Calculated properties

Calculations on AlSnAsO4 (#26) with r²SCAN+rVV10 yield a density of 5.16 g/cm³, an energy above competing phases of 88 meV/atom and a cohesive energy of 5.20 eV/atom. Calculations on Na2CoN (P-3m1) with r2SCAN yield a volume of 15.7 Å³ per atom. Calculations on CoCrN2 (#115) with PBEsol yield a largest atomic moment of 0.80 μB, a magnetisation of 0.27 T, a size of the spin polarisation at Fermi level of 19 % and a lead of parallel spins over the best other order of 9 meV per magnetic atom. With r2SCAN, we obtain for In2WO3 (#63) (without spin polarization) a formation energy of -1.47 eV per atom. With r2SCAN, we obtain for the (10-1) surface plane of aluminum orthophosphate (#14) a surface energy of 0.03 J/m². With r2SCAN, we obtain for the (021) surface of LiBe4P3 (Cmcm) a surface energy of 0.57 J/m². With r2SCAN, we obtain for Sr3BiO5 (#14) a density of 5.91 g/cm³, an energy above competing phases of 17 meV/atom and a cohesive energy of 4.86 eV/atom. With r2SCAN, we obtain for W2RhZn (#129) (without spin polarization) a formation energy of -0.18 eV per atom. Calculations on La2RhSe (#166) with r2SCAN yield a calculated band gap of 0.00 eV. With r²SCAN+rVV10, we obtain for MoTcBr7 (#12) a net magnetic moment of 0.00 μB per atom. With r²SCAN+rVV10, we obtain for GaNbWS5 (#6) a calculated band gap of 0.08 eV. With r²SCAN+rVV10, we obtain for Ga2Sn2O5 (Cmmm) a density of 5.06 g/cm³, an energy above competing phases of 264 meV/atom and a cohesive energy of 4.61 eV/atom.